Computed values

formula & symmetry & functional & DD-r2SCANH minimum direct gap minus fundamental gap [eV] \\
\hline
Na4Al2TaNbO10 & Pm & DD-r2SCANH with spin-orbit coupling & 0.00 \\
InPSe2S2 & C2 & DD-r2SCANH with spin-orbit coupling & 0.32 \\
BaHfF$_{6}$ & R-3, rhombohedral & DD-r2SCANH with spin-orbit coupling & 0.00 \\
BeCo$_{2}$O$_{4}$ & Fd-3m, cubic & DD-r2SCANH & 0.00 \\
BiHfVO$_{6}$ & P2$_{1}$2$_{1}$2, orthorhombic & DD-r2SCANH with spin-orbit coupling & 0.00 \\
Sc$_{2}$O$_{3}$ & Pna2$_{1}$, orthorhombic & DD-r2SCANH & 0.05 \\
AlAsO$_{4}$ & I4$_{1}$md, tetragonal & DD-r2SCANH with spin-orbit coupling & 0.00 \\
ZnGeAsP & Cc & DD-r2SCANH with spin-orbit coupling & 0.08 \\
Sr$_{2}$Nb$_{2}$O$_{7}$ & Ima2, orthorhombic & DD-r2SCANH with spin-orbit coupling & 0.21 \\
TlBiTi$_{2}$O$_{6}$ & R3m, rhombohedral & DD-r2SCANH with spin-orbit coupling & 0.02 \\
calcite-type ScBO3 & R-3c & DD-r2SCANH & 0.00 \\
Mo$_{3}$B$_{2}$S$_{9}$ & P-62m, hexagonal & DD-r2SCANH with spin-orbit coupling & 0.00 \\
Zn(OH)$_{2}$·H$_{2}$O & P31c, trigonal & DD-r2SCANH with spin-orbit coupling & 0.00 \\
GaHf2TaO8 & I-42m & DD-r2SCANH with spin-orbit coupling & 0.14 \\
K2AgGaAs2 & Ibam & DD-r2SCANH with spin-orbit coupling & 0.00 \\
ScMoB4 & Pbam & DD-r2SCANH with spin-orbit coupling & 0.20 \\
AgI & F-43m, cubic & DD-r2SCANH with spin-orbit coupling & 0.00 \\
K3TaSeS3 & R3m & DD-r2SCANH with spin-orbit coupling & 0.00 \\
Ca$_{2}$Mg(CO$_{3}$)$_{3}$ & C2, monoclinic & DD-r2SCANH & 0.06 \\
O3-NaScO$_{2}$ & - & DD-r2SCANH & 0.74 \\
GaSiAsSe & P-6m2, hexagonal & DD-r2SCANH with spin-orbit coupling & 0.75 \\
MgSn$_{2}$F$_{6}$ & Pmn2$_{1}$, orthorhombic & DD-r2SCANH with spin-orbit coupling & 0.09 \\
LiCuIn2Te4 & I-42m & DD-r2SCANH with spin-orbit coupling & 0.00 \\
W$_{3}$MoSe$_{8}$ & P-6m2, hexagonal & DD-r2SCANH with spin-orbit coupling & 0.24 \\
Sr$_{9}$Y$_{2}$O$_{12}$ & P-3m1, trigonal & DD-r2SCANH with spin-orbit coupling & 0.16 \\
LiMgIn$_{3}$P$_{4}$ & I222, orthorhombic & DD-r2SCANH with spin-orbit coupling & 0.00 \\
MgCdSn$_{2}$P$_{4}$ & I-4, tetragonal & DD-r2SCANH with spin-orbit coupling & 0.00 \\
Ca3CdO4 & Pm-3m & DD-r2SCANH with spin-orbit coupling & 0.85 \\
BAsSe$_{3}$ & C2/m, monoclinic & DD-r2SCANH with spin-orbit coupling & 0.24 \\
(BF3)(SeOF2)(CF4)2 & P1 & DD-r2SCANH with spin-orbit coupling & 0.00 \\
As$_{4}$S$_{4}$ & I-42m, tetragonal & DD-r2SCANH with spin-orbit coupling & 0.42 \\
luzonite-type InGa$_{3}$N$_{4}$ & - & DD-r2SCANH with spin-orbit coupling & 0.00 \\